DFT results

- I6PdTl4 (P4/mnc, no. 128): HSE06, on the structure from r²SCAN+rVV10, of the electrons alone, at long wavelengths optical birefringence from the HSE06 hybrid functional 0.224, HSE06 refractive index 2.515
- cristobalite-like GeSe2 (I-42d): HSE06, on the structure from r²SCAN+rVV10, of the electrons alone, at long wavelengths optical birefringence from the HSE06 hybrid functional 0.070, HSE06 refractive index 2.557; vs observed: GeSe2 (phase not stated): refractive index 3.32 (at 589 nm, greatest principal value)
- IrPS (P2$_1$3, #198): HSE06, on the structure from r²SCAN+rVV10, of the electrons alone, at long wavelengths optical birefringence from the HSE06 hybrid functional 0.000, HSE06 refractive index 3.445
- bismuth pyrotitanate (P4$_1$2$_1$2, #92): HSE06, on the structure from r²SCAN+rVV10, of the electrons alone, at long wavelengths optical birefringence from the HSE06 hybrid functional 0.026, HSE06 refractive index 2.462
- Sr$_3$Ti$_2$Ge(BO$_3$)$_6$ (P-1, #2): HSE06, on the structure from r²SCAN, of the electrons alone, at long wavelengths optical birefringence from the HSE06 hybrid functional 0.165, HSE06 refractive index 1.814
- LiNbO3-type zinc metatitanate (R3c, #161): HSE06, on the structure from r²SCAN, of the electrons alone, at long wavelengths optical birefringence from the HSE06 hybrid functional 0.130, HSE06 refractive index 2.229
- SnGeTe2 (Cm): HSE06, on the structure from r²SCAN+rVV10, of the electrons alone, at long wavelengths optical birefringence from the HSE06 hybrid functional 0.441, HSE06 refractive index 5.828
- brownmillerite Sr$_2$ScGaO$_5$: HSE06, on the structure from r²SCAN, of the electrons alone, at long wavelengths optical birefringence from the HSE06 hybrid functional 0.028, HSE06 refractive index 1.859
- La2Ti4O11 (R-3c): HSE06, on the structure from r²SCAN, of the electrons alone, at long wavelengths optical birefringence from the HSE06 hybrid functional 0.069, HSE06 refractive index 2.354